- AgCa$_2$O$_6$Ta [P2$_1$/m], hole transport: r2SCAN + spin-orbit coupling (remark: The undoped crystal's own electrons and holes change the coefficient by 10 μV/K or more up to 10¹⁸ per cm³ at 600 K and up to 10¹⁹ at 900 K, and the second set's often at heavier doping and lower temperature too. Those values, of which some even have their sign reversed, hang on the gap, and on giving electrons and holes the same relaxation time. r2SCAN usually makes a gap too narrow. HSE06 gives these bands a gap of 1.67 eV) Seebeck coefficient S at T = 900 K and doping concentration 1e+18 cm⁻³ -38 uV/K, Seebeck coefficient S at T = 900 K and doping concentration 1e+19 cm⁻³ 360 uV/K, Seebeck coefficient S at T = 900 K and doping concentration 1e+20 cm⁻³ 422 uV/K, Seebeck coefficient S at T = 900 K and doping concentration 1e+21 cm⁻³ 229 uV/K
- Ti(AsO4)F [C2/c], holes: HSE06 + spin-orbit coupling Seebeck coefficient S at T = 900 K and doping concentration 1e+18 cm⁻³ 816 uV/K, Seebeck coefficient S at T = 900 K and doping concentration 1e+19 cm⁻³ 618 uV/K, Seebeck coefficient S at T = 900 K and doping concentration 1e+20 cm⁻³ 421 uV/K, Seebeck coefficient S at T = 900 K and doping concentration 1e+21 cm⁻³ 234 uV/K